At the HSE06 hybrid DFT level, a Sc–F defect pair (Sc_{Hf}–F_{O}) in monoclinic hafnium(IV) oxide [P2₁/c] (charge -1, spin 1/2, on the O site with 3 Hf at a mean 2.08 Å, about C1 symmetry, nucleus: Sc with 6 O at 2.05 to 2.31 Å and 1 F at 2.19 Å, part of the defect, 4.21 Å from the atom with the most spin) (remark: not checked against measurements) shows a quadrupole coupling eQVzz/h of ⁴⁵Sc of -19.0 MHz and a field-gradient asymmetry η of 0.11.